| Compound | Space group | Case | Functional | Ionization potential [eV] |
|---|---|---|---|---|
| CdZr3Se3S4 | R-3, #148 | (0001) surface | r2SCAN+rVV10 | 6.6 |
| In2Se5 | C2/m, #12 | (20-1) surface | r2SCAN+rVV10 | 5.6 |